First-principles data

Sr3Sn2GeF18 in Immm by HSE06 => energy of mixing from SrSnF6 and SrGeF6 in the Fm-3m structure 3.438 meV/atom
Sr3SnGe2F18 in Immm by HSE03 (remark: doubtful: it includes the strain energy of another functional's geometry) => energy of mixing from SrSnF6 and SrGeF6 in the Fm-3m structure 4.093 meV/atom